DFT results

r²SCANh run on TiGeWO6 (space group No. 9) finished: heat of formation = -2.36 eV per atom
HSE06 hybrid DFT run on B1 yttrium(III) nitride finished: heat of formation = -1.81 eV per atom; vs measured: formation enthalpy -71.5 kcal/mol (fcc, 298 K)
r2SCAN meta-GGA run on barium strontium germanide (BaSrGe) (space group No. 62) finished: heat of formation = -0.67 eV per atom
r2SCAN meta-GGA run on RbPtIr2O6 (space group Cmmm) finished: heat of formation = -0.94 eV per atom
r2SCAN meta-GGA run on aluminum hafnium oxide (Al2HfO5) (space group No. 63) finished: heat of formation = -3.40 eV per atom
DFT (PBEsol) run on intermetallic Sc3Ru4Sn (space group No. 229) finished: heat of formation = -0.53 eV per atom
HSE06+D3 run on SbSiSe3 (space group No. 148) finished: heat of formation = -0.36 eV per atom
r2SCAN meta-GGA run on intermetallic Cs2Rb6AuIn11 (space group No. 167) finished: heat of formation = -0.30 eV per atom